Computed values

r2SCAN+SOC run on In2PtSc (space group Cmcm) (remark: doubtful: it includes the strain energy of another functional's geometry) finished: E_f = -0.76 eV per atom
MACE-MPA-0 (machine-learned potential) run on PtCo8RhNi (space group Cm) finished: E_f = 0.00 eV per atom
WC run on breyite (CaSiO3) (remark: doubtful: it includes the strain energy of another functional's geometry) finished: E_f = -3.10 eV per atom [observed: formation enthalpy = -1630 kJ/mol (wollastonite, 298 K, derived from reaction equilibria, phase equilibrium experiments)]
GAM run on CaCu3SiGe3O12 (space group R-3) finished: E_f = -1.28 eV per atom
LDA run on Mg3Au2In (space group P4/mmm) (remark: doubtful: it includes the strain energy of another functional's geometry) finished: E_f = -0.47 eV per atom
PBEsol run on Ag2SbS3 (space group Imm2) finished: E_f = -0.11 eV per atom
PBEsol+D3(BJ) run on In2AlAs2Sb (space group I-4m2) (remark: doubtful: it includes the strain energy of another functional's geometry) finished: E_f = -0.12 eV per atom
BEEF-vdW run on Nb3N (space group Pnma) (remark: doubtful: it includes the strain energy of another functional's geometry) finished: E_f = -0.58 eV per atom
LDA run on CaRh2GaGe (space group P4/nmm) (remark: doubtful: it includes the strain energy of another functional's geometry) finished: E_f = -0.78 eV per atom
WC run on GaCuTi (space group P-62m) (remark: doubtful: it includes the strain energy of another functional's geometry) finished: E_f = -0.30 eV per atom
r2SCAN run on BiScY3Te3 (space group Amm2) finished: E_f = -1.38 eV per atom
PBEsol run on Rh9La3B2Ge (space group P-3m1) finished: E_f = -0.62 eV per atom